Within r²SCAN+rVV10, the reaction SiH3* + H* → SiH4(g) (recombinative desorption) at an adatom and the nearest rest atom (N-SiH3 and Ga-H) on otherwise hydrogen-terminated GaN(0001) 2×2 surface with nitrogen adatoms (1.05 nm² cell) is found to have a Bader charge of the reacting Ga atom at the transition state of 1.60 e, a Bader charge of the reacting N atom at the transition state of -1.48 e, a Bader charge of the reacting H atom at the transition state of -0.71 e and a Bader charge of the reacting Si atom at the transition state of 2.75 e.
The ligand transfer O* + SiF4 → O-SiF3* + F*, which hands F to a top Ga atom (originally bonded to 3 O) on clean β-Ga2O3(010) surface (1.37 nm² cell) was studied in r²SCAN+rVV10 (remark: the saddle covers only a later part of the step; the surface is metastable, as it has a lower form), where its Bader charge of the reacting Ga atom at the transition state equals 1.98 e, its Bader charge of the reacting O atom at the transition state equals -1.48 e, its Bader charge of the reacting Si atom at the transition state equals 3.37 e and its Bader charge of the reacting F atom at the transition state equals -0.74 e.